First-principles data

1. Pt9Sc5Si7 (P-6): r²SCAN absorption cross section per particle volume (C_abs/V) for a small sphere immersed in water, 400 to 700 nm 11 μm²/μm³, absorption cross section per particle volume (C_abs/V) for a small sphere immersed in water, 700 to 1350 nm 3.1 μm²/μm³
2. ZnNaCsTe2 (C2/c): HSE computed band gap 2.74 eV
3. Pt8SiB2 (C2/m): r²SCAN modulus of rigidity (G) 45.2 GPa, elastic modulus (E) 127 GPa, Poisson's ratio 0.40, ρ_calc 17.1 g cm⁻³, bulk modulus of elasticity 197 GPa, A_U 7.2
4. Ni4Ta5As4 (I4/m): r²SCAN main component V_zz of the EFG tensor at Ni -2.56 ×10²¹ V/m², EFG asymmetry (Ni) 0.47, magnitude of the Ni quadrupole coupling constant 10.0 MHz, highest ν_NQR(Ni) 5.19 MHz, main component V_zz of the EFG tensor at As 3.40 ×10²¹ V/m², EFG asymmetry (As) 0.61